Computed values

V2CSb (P6_3/mmc) (+4.5% biaxial strain in the (0001) plane) was studied in PBEsol+DMFT, where its largest long-lived d-shell local moment in the paramagnetic state equals 0.275 Bohr magnetons, its largest unscreened (instantaneous) d-shell local moment equals 1.849 Bohr magnetons and its mass enhancement m*/m equals 1.274.

W3CAs (Cmcm) was studied in GGA-PBEsol, where its minimum optical phonon frequency ω_min at the Γ point (imaginary modes negative) equals 49.58 cm-1.

Within r²SCAN, MgCd2Zn2O5 (P1) (-2% biaxial strain in the (001) plane) is found to have an energy relative to the unstrained structure of 3.048 meV/atom and a mean in-plane normal stress in the tension-positive convention of -1.775 GPa.

CrTa4ZrB6 (P2/m) was studied in GGA-PBEsol, where its E_form equals -0.50 eV/atom.

Within PBEsol+DMFT, NbW2O6 (P42/mnm) is found to have a calculated bandgap of 0.00 eV.

Within TASK, MgBeZn3Se5 (Imm2) is found to have an effective mass of electrons of 0.21 m0.

ReOF4 (C2/c) was studied in rev-vdW-DF2, where its maximum site-projected spin moment equals 0.793 Bohr magnetons.

Within SCAN, KLaSn2O6 (P4/mmm) (remark: doubtful) is found to have a harmonic mean of the directional hole effective masses of 1.926 m0.

Fe3Au8 (C2/m) (no spin) was studied in r²SCAN, where its atomic volume equals 15.8 Å3/atom.

Within LDA, MnNi2Bi3S6 (C2/m) is found to have a total magnetic moment per atom of 0.13 μ_B/atom.

C6H8FNO2 (P4_1) was studied in r2SCAN+D3(BJ)-ATM, where its E_form equals -0.33 eV/atom.

Within HSE06, CdZn5Se2Te4 (P3m1) (on the lattice of MgZn5Se2Te4) is found to have a calculated bandgap of 1.22 eV.

AgZn5 (Cmmm) (-0.75% uniaxial strain along [010]) was studied in HSE06, where its DOS within ~0.2 eV of E_F equals 0.275 states/eV per atom, its energy relative to the unstrained structure equals 0.111 meV/atom and its axial stress under uniaxial loading (tensile positive) equals -0.386 GPa.

ScBi (P2_13) was studied in GGA-PBEsol, where its bulk modulus B_0 equals 68 GPa.

cubic perovskite CsMgF3 (started as P4/mbm) was studied in GGA-PBEsol, where its E_form equals -3.21 eV/atom.

Within SevenNet-0 (machine-learned potential), Zn3InGaSe6 (R3) is found to have an E_form of -0.64 eV/atom.